SnPbSi4Ge6 (Pm)
functional: DFT (r2SCAN)
mixing enthalpy with respect to Pmn21 SnSi2Ge3 and Pmn21 PbSi2Ge3: 0.805 meV atom⁻¹